{"formula": "tetragonal ordered Ga0.75Al0.25P", "sg": "I-42m", "case": "interstitial Ga, optimal growth conditions for forming the defect", "xc": "r²SCAN with HSE06 band edges", "midgap formation energy [eV]": 3.28}